Simulation summary

* cobalt(II) selenide (P63/mmc), -2.4% uniaxial deformation along [0001]: PET-OMat-S (machine-learned potential) (remark: without LO-TO splitting) maximum zone-center phonon frequency (no LO-TO splitting) 253 1/cm
* ZrN (Fm-3m), at 9 GPa: AM05 (remark: without LO-TO splitting) maximum zone-center phonon frequency (no LO-TO splitting) 535 1/cm
* Th3Si2 (P4/mbm), +2% (100) biaxial strain, out-of-plane dimension fixed: r2SCAN meta-GGA (remark: without LO-TO splitting) maximum zone-center phonon frequency (no LO-TO splitting) 298 1/cm
* CuNaSe (P4/nmm), +2.4% uniaxial deformation along [110]: RPBE (remark: without LO-TO splitting) maximum zone-center phonon frequency (no LO-TO splitting) 188 1/cm